Computed values

O vacancy with added F near the interface of SiO2 on the polar faces of 4H-SiC, 2.6 Å into the amorphous SiO2 from interface 1, the Si face (0001) of 4H-SiC against SiO2 / HISS (remark: one site in one model; shallow levels aren't counted; the passivant doesn't stay bonded at the defect; a nearby site is lower; a lower state of another sort isn't counted) / stable charge state q at EF = EV (4H-SiC) 1 e / lowest-formation-energy charge state at the 4H-SiC conduction band minimum -1 e
amorphous InGaZnO4 of low density (5.24 g/cm³), In atom (with a share of the trapped electrons; neighbours O at 2.10, 2.19, 2.34 and 2.63 Å; nearest metal Zn at 2.86 Å; 2.0 Å from the defect) at an O vacancy with one H 3.1 Å away (charge -1; as H on metal; the missing O was bonded to 1 In, 2 Ga and 1 Zn; the metals nearest to the vacant site are Zn at 1.6 Å, In at 2.0 Å, Ga at 2.3 Å, In at 3.2 Å and Ga at 3.4 Å) / LAK on r2SCAN geometries (remark: such values missed their lab check, which had only other elements; a learned potential made the glass; it may ionize in a larger cell; metals trap two of the electrons, and in HSE06 such forms are almost never as stable as charge +1; the sign means little, as η is near 1) / C_Q(¹¹⁵In) -304 MHz / η (EFG) 0.92
Rh atom dissolved interstitially in amorphous LaAlO3, charge state 0, averaged over the lowest-energy site in each cell / PBEsol on r2SCAN geometries (remark: not checked against measurements; a learned potential made the glass) / E_sol (ref. bulk Rh) 2.82 eV / solution energy referenced to the isolated Rh atom -3.86 eV
pristine α-Al2O3(1-102), ordered monolayer of the phosphonic acid C6H7O3P (R-PO(OH)2 → RPO3H* + H*, R = phenyl, H* on a surface anion), 2-molecule cell, 4.11 molecules/nm² / rev-vdW-DF2 (remark: not checked against measurements; protons moved, so the layer isn't quite the equation's product) / energy change per molecule on reaction of the gas with the uncoated surface (negative if energy is released) -4.35 eV / SAM formation energy per area vs the unfunctionalized surface and gas-phase precursor (favorable when negative) -17.9 eV/nm²
Hf0.5Zr0.5O2 (orthorhombic, (100) orientation) on SiO2 (amorphous), Hf atom (bonded to 6 O at 1.94 to 2.56 Å; 2.5 Å from the defect's centre; 1.3 Å into the orthorhombic Hf0.5Zr0.5O2 from the interface) at an O vacancy (charge 0; 3.0 Å into the orthorhombic Hf0.5Zr0.5O2 from the interface) in a stack / PBEsol ΔSCF on HSE06 geometries (remark: atoms' shifts narrowly missed their lab check; one small model of the interface; the alloy is an ordered stand-in; the frozen core made Hf's shifts 21% too large in test molecules) / Hf 4f binding-energy shift relative to the defect-free orthorhombic Hf0.5Zr0.5O2 mean line -0.68 eV / initial-state component of the Hf 4f BE shift with respect to the mean line in undefected orthorhombic Hf0.5Zr0.5O2 -0.49 eV / Hf 4f final-state shift relative to the mean line of the defect-free orthorhombic Hf0.5Zr0.5O2 interior -0.19 eV
amorphous InGaZnO_x (In/Ga/Zn molar ratio 1/3/2), Zn atom (bonded to 4 O; 2.50 Å from the defect) at interstitial H (charge -1; as a hydroxyl; nearest metals Ga at 2.4 Å, Zn at 2.5 Å, In at 2.6 Å, Zn at 2.8 Å and Zn at 2.8 Å) / HSE06 on r2SCAN geometries (remark: such values missed their lab check; a learned potential made the glass; metals trap two of the electrons, and in HSE06 such forms are almost never as stable as charge +1) / zinc-67 quadrupolar coupling C_Q -29.5 MHz
clean NiSi(010) surface (indexed in Pnma with b as the shortest axis), C atom (in C4H9S; bonded to 2 H and 2 C; one of 2 alike) of reacted BuSH (split into C4H9S (on Si) and H (on Si)), areal coverage of 0.89 per square nanometer / r2SCAN on r2SCAN+rVV10 geometries (remark: the thin slab distorts; the surface is metastable, as it has a lower form; other products may be lower; the hole is probably overscreened in this small cell) / Bader charge of C with the core hole (hole charge included) -1.06 e / adsorbate's uptake of Bader electrons in response to core ionisation (overstates the charge transfer) 0.33
Ti substituting for Mo at the coincidence interface of tetragonal MoSi2(110) with Si-terminated 3C-SiC(111), one solute atom per 0.71 nm², matched at 4:9 surface cells, rotated by 0.1°, SiC strained by -2% and -2.3% / DFT-PBEsol (remark: not checked against measurements; an idealized interface, with no sites tried inside the SiC) / E_seg,min (from a substitutional site in bulk MoSi2, negative if bound) -0.84 eV
pre-reactive complex for the protonolysis reaction InF3 + PH3 → In(PH2)F2 + HF in the gas phase, total electron spin 0 / ωB97X-D3(BJ) / S − ΣS(free reactants) at 298 K, 1 bar -130.3 J/(mol K) / Hirshfeld fragment charge (first reactant) -0.38 e
Ge(111), with one H on each top Ge atom, etch step (*Ge)GeF3 + F(g) → *Ge• + GeF4(g) (F• breaking the last Ge-Ge back bond; once the site has reacted with 2 HF), 1.25 nm² cell / RPBE//r2SCAN+rVV10 (remark: not checked against measurements; its electronic state is in doubt) / ΔEr from isolated reactants to desorbed products -3.74 eV / reaction energy from the separated reactants to the adsorbed products, before desorption -3.54 eV / desorption energy of the volatile product -0.20 eV
rutile GeO2 in P42/mnm, Cu on Ge's site, charge 0, spin 3/2, about Cs symmetry, nucleus: O with 3 Ge at 1.87 to 1.93 Å, 4.44 Å from the atom with the most spin, mean of 2 alike / r2SCAN on HSE06 geometries / ¹⁷O NQCC 7.26 MHz / net unpaired spin inside the atomic Voronoi polyhedron 0.036 electrons
Ge-site-doped SiGe (F-43m) with 7.3×10²⁰ V atoms per cm³ (3.12% of that sublattice), ordered alloy, neutral dopants in a periodic supercell, undoped r2SCAN lattice parameters, without SOC / TASK on r2SCAN geometries (remark: the same calculation in HSE06 missed its lab check) / optical m* (undoped host, RBA, same hole density p) 0.293 m0 / unscreened plasma energy of the undoped host in the rigid-band approximation at the same hole concentration 1.86 eV
amorphous indium-gallium oxide (1:5 In:Ga), O atom (bonded to 3 Ga; 2.96 Å from the defect) at an O vacancy (charge 0; the missing O was bonded to 3 Ga; nearest metals Ga at 1.4 Å, Ga at 1.6 Å, Ga at 2.8 Å, Ga at 3.2 Å and Ga at 3.4 Å) / DFT-r2SCAN (remark: not checked against measurements; a learned potential made the glass; with the core hole its sign may differ) / initial-state oxygen 1s core-electron binding energy minus its mean value in the film without defects 0.00 eV / O 1s binding energy shift in the initial-state approximation, relative to the same atom without the defect 0.08 eV
α-cristobalite SiO2(101) with 4.9 Cl per nm², etch step (*O)3SiCl + Cl2(g) → (*O)2SiCl2 + *OCl (Cl2 breaking the Si-O back bond), 1.63 nm² cell / HSE06-D3(BJ)//r2SCAN+rVV10 with a CCSD(T) cluster correction (remark: not checked against measurements) / E_ads of the reactant (negative if bound) -0.26 eV / ΔE_rxn from isolated reactants to product 2.34 eV
reaction Ir(cod)(Cp)* → Ir(cyclo[CCH2CH2CHCHCH2CH2CH])(Cp)* + H* on Ir(211) precovered with 1.6 (Cp) per nm², 1.82 nm² cell, cod: 1,5-cyclooctadiene / r2SCAN+rVV10//rev-vdW-DF2 (remark: the same calculation in rev-vdW-DF2 missed its lab check on clean surfaces' barriers; the barrier may be far too high, as the path may not begin at the reactant's lowest pose; any barrier to entering the layer is left out) / transition-state energy referenced to the vapor-phase reactant -2.78 eV
aqueous In-O scission with HF2⁻ as the etching species (InF2(H2O)-OIn(OH)2(H2O) cluster for In2O3), 3 additional explicit H₂O, etchant at 1 mol L⁻¹, path starting with binding of the new group at the metal center / ωB97M-V/C-PCM//B3LYP-D4 (remark: this method missed its lab check; in ωB97M-V/SMD it lies below a neighboring minimum, so is no barrier from that side; includes the metal's uptake of water; the metal may hold too few waters; forms with a further bridge, which can be much lower, were left out) / Gibbs energy ΔG of transition state 3 (involving 2 hydrogen transfers) at 25 °C referenced to the reactants at infinite separation -98.1 kJ/mol
the aqueous conversion of [NiI2(H2O)4] (octahedral, triplet) to [NiI2(H2O)3] (square pyramidal, triplet), balanced by liquid water / PBE0-D3(BJ)/SMD//B3LYP-D4 with no outer waters (remark: not checked against measurements) / ΔG° at 25 °C 14.7 kJ/mol
rutile TiO2 in P42/mnm, vanadium (V, which isn't a vacancy) on Ti's site, net spin 0 μB at charge +1 and 1 μB at charge 0 / DD-r2SCAN (remark: depends on the cell's size; such values missed their lab check) / photon energy of vertical emission on electron capture at charge +1, if radiative 0.41 eV / vertical excitation energy from the defect level to the CBM, initial charge state 0 2.86 eV
Pd at the Σ5 (310)[001] symmetric tilt grain boundary in bcc Mo, one solute atom per 0.78 nm² / RPBE (remark: only its sign in r2SCAN was checked against measurements) / ΔW_sep per solute atom (Rice-Wang), solute at the most stable site of either fracture surface, negative for embrittlement -1.15 eV
Pca2₁ Hf0.5Zr0.5O2 with Ga on 3.12% and P on 3.12% of the cation sites, stress-free cell, one SQS of composition Hf15Zr15GaPO64, uniform +P to -P reversal, polar ↔ spacer layers / DFT (LDA) (remark: not checked against measurements) / total energy change on polarization reversal with the dopant configuration frozen -7.8 meV per formula unit / spontaneous polarization Ps (half the switched charge along c) 47.8 μC cm⁻²
BaZrO3 in Pm-3m, cubic perovskite structure, in tension along [100], other stresses relaxed / DFT-r2SCAN (remark: on a k-mesh that may miss the band edges; past the first instability in r2SCAN) / calculated E_gap (tensile strain = 5%) 3.51 eV / calculated E_gap (tensile strain = 7.5%) 3.43 eV / calculated E_gap (tensile strain = 10%) 3.35 eV / calculated E_gap (tensile strain = 12.5%) 3.29 eV / calculated E_gap (tensile strain = 15%) 3.23 eV / calculated E_gap (tensile strain = 17.5%) 3.18 eV
N2 adsorbed on Ru(0001) precovered with 1.9 (MeCp) per nm², 1.59 nm² cell / rev-vdW-DF2 (remark: this method missed its lab check on clean surfaces) / E_ads (negative if bound) -0.83 eV
bare rutile SnO2(110), ordered monolayer of the sulfonic acid C10H5F17O3S (R-SO3H → RSO3* + H*, R = 1H,1H,2H,2H-perfluorodecyl, H* on a surface anion), 3.11 molecules per nm², 2 per cell / rev-vdW-DF2 (remark: this kind of calculation missed its lab check; sensitive to the slab's thickness; such tilts were far too large) / mean θ_tilt (tail axis to surface normal) 31 deg
wurtzite GaN in P63mc, Mn on Ga's site next to S on N's site, charge +1, spin 2, about Cs symmetry, nucleus: S with 3 Ga at 2.24 to 2.26 Å and 1 Mn at 2.34 Å, part of the defect, 2.34 Å from the atom with the most spin / DFT-HSE06 / ³³S nuclear quadrupole coupling constant 4.29 MHz / quadrupole asymmetry parameter 0.16 / net unpaired spin inside the atomic Voronoi polyhedron 0.066 electrons / net s-electron spin within the atom's projector augmented-wave sphere 0.009 electrons / PAW-sphere p spin population of the atom 0.022 electrons / d-orbital spin population in the atom's PAW sphere 0.007 electrons
regular Si-Si bond with added 2 F near the interface of SiO2 on relaxed Si0.25Ge0.75(001), located in Si0.25Ge0.75, interface 2 at a distance of 0.7 Å / DFT-r2SCAN (remark: one site in one model; not checked against measurements) / energy of reaction for passivation, with the atomic chemical potential fixed by F2 molecules and EF at the centre of the Si0.25Ge0.75 band gap (negative if energy is released) -8.00 eV / passivation reaction energy (negative if exothermic) from 2 HF, releasing H2 (Fermi level at mid-gap of Si0.25Ge0.75) -2.36 eV
splitting of Si(CH3)(OH)2–CH3 (a cluster mimicking low-k organosilica) at the Si–C bond by HF under aqueous conditions, 3 further explicit waters, etchant at 1 mol/L, a second alternative to the lowest path found, direct path with no adduct / LC-ωPBE-D3(BJ)/SMD//B3LYP-D4 (remark: this method missed its lab check) / Gibbs energy of activation at 25 °C taken as the largest increase from the reactants or any preceding minimum 171.7 kJ/mol
amorphous InGaZnO_x (In/Ga/Zn molar ratio 1/3/6), Zn atom (bonded to 5 O; to 4 O without the defect; 2.51 Å from the defect) at an O vacancy holding two H (charge +2; as one H on metal and a hydroxyl; the missing O was bonded to 2 Ga and 1 Zn; nearest metals Ga at 1.8 Å, Ga at 1.9 Å, Zn at 2.6 Å, Zn at 3.2 Å and Ga at 3.4 Å) / DFT-r2SCAN (remark: not checked against measurements; a learned potential made the glass; without the cell's charged background, about 0.2 eV higher per unit of positive charge; with the core hole its sign may differ) / initial-state zinc 1s core-electron binding energy minus its mean value in the film without defects 0.05 eV / Zn 1s binding energy shift in the initial-state approximation, relative to the same atom without the defect 0.45 eV
ZrC in Fm-3m, in shear on (110) along [1-10], other stresses relaxed / DFT-r2SCAN (remark: past the first instability in r2SCAN) / length of the most stretched Zr–C bond at 14% shear strain 2.561 Å / length of the most stretched Zr–C bond at 17.5% shear strain 2.624 Å / length of the most stretched Zr–C bond at 21% shear strain 2.690 Å / length of the most stretched Zr–C bond at 24.5% shear strain 2.758 Å / length of the most stretched Zr–C bond at 28% shear strain 2.826 Å / length of the most stretched Zr–C bond at 31.5% shear strain 2.897 Å
thermal Rh ALD on Rh(211) with (ethylcyclopentadienyl)(1,5-cyclooctadiene)rhodium(I) as the precursor and NH3 as the co-reactant, doses: 10 Pa for 2 s then 100 Pa for 10 s, with 5 s purges, cod: 1,5-cyclooctadiene / a mean-field microkinetic model on rev-vdW-DF2 (worse than guessing on published processes) (remark: this model missed its lab check; every site acts as a step edge in the model; the precursor already loosens a ligand as it lands; the model has no sink for the precursor's carbon, so any that stays limits growth; rests on which adsorbates are assumed to crowd each other; the precursor may go on decomposing, so the real window may end far lower; the film may be impure) / bottom of the ALD process temperature window, scan of 50–400 °C 375 °C
Cu on the Ta site at the (10-12) twin boundary in WC-type TaN, one impurity atom per 0.69 nm² / DFT-PBEsol (remark: not checked against measurements) / change in ideal work of separation per segregant atom, Rice-Wang thermodynamic model, segregant remaining at its as-fractured site (negative if embrittling) 0.50 eV
Zr(NMe2)4 adsorbed on bare Al(111), coverage 0.91 per nm², intact / r2SCAN+rVV10 (remark: some Bader basins are ill defined) / sum of the net atomic Bader charges over the adsorbate -0.63 e
tetragonal PbTiO3(001) thin film (space group P4mm) with aluminum (001) top and bottom electrodes shorted together, 16 cation planes thick, TiO2 bottom and PbO top terminations, fcc Al coherently strained to the film, atomically sharp monodomain model / LDA on r2SCAN+rVV10 geometries (remark: not checked against measurements; carriers spilled into the film in r2SCAN+rVV10, so barriers and fields reflect a pinned band edge, not the interface; an electrode reconstructed; sensitive to the k-mesh) / ΦBn(P↑) − ΦBn(P↓), averaged over both interfaces 0.19 eV